Computed values

Ge on W's site in free-standing monolayer 2H-WS2 was studied in rev-vdW-DF2 (remark: a lower bound, as the guest's own compounds aren't counted; not checked against measurements), where its formation energy when neutral (W-rich, with Ge from diamond-structure Ge) equals 5.16 eV and its formation energy when neutral (S-rich, with Ge from diamond-structure Ge) equals 2.67 eV.
interstitial Ti inside the layer in free-standing monolayer 2H-MoSe2 was studied in rev-vdW-DF2 (remark: the same atoms are lower as another defect; not checked against measurements), where its formation energy when neutral (from hcp Ti) equals 2.53 eV.
Within r2SCAN+rVV10, vanadium on W's site beside a vacancy of Se in free-standing monolayer 2H-WSe2 (remark: not checked against measurements) is found to have a formation energy when neutral (from bcc V, bcc W and solid Se) of 2.58 eV.
Within HSE, C on S's site beside C on S's site in the same plane in free-standing monolayer 2H-MoS2 (remark: not checked against measurements) is found to have a formation energy when neutral (from graphite and α-S) of 7.94 eV.
Within rev-vdW-DF2, Te-substitutional F in freestanding ML 2H-MoTe2 (remark: not checked against measurements) is found to have a formation energy when neutral (from F2 gas and solid Te) of -1.07 eV.